Simulation summary

Crystal & Space group & Case & Method & Result \\
\hline
HgCd2Te3 & Cc & (010) surface, ending in HgCdTe2 over Cd2Te2 & r2SCAN+rVV10 & mean tensile surface stress (τ$_{11}$ + τ$_{22}$)/2 0.3 N/m \\
Cd$_{2}$SnSiAs$_{4}$ & I-4 & $\mathrm{In_{Cd}}$ defect, 2a site at (0, 0, 0) & HSE06 hybrid DFT & trap level E$_{t}$ − E$_{v}$ (+/0) 0.91 eV; trap depth E$_{c}$ − E$_{t}$ (+/0) 0.00 eV \\
CdSe$_{1-x}$S$_{x}$ (x = 0.514) & F-43m & random substitutional alloy & r2SCAN+rVV10 & mean separation between nearest-neighbor cadmium and selenium atoms 2.63 Å; mean separation between nearest-neighbor cadmium and sulfur atoms 2.54 Å \\
Sb2Te2S & R-3m & F on S's site & r2SCAN+rVV10 with HSE06 band edges & trap level E$_{t}$ − E$_{v}$ (+/0) 0.46 eV; trap depth E$_{c}$ − E$_{t}$ (+/0) 0.00 eV \\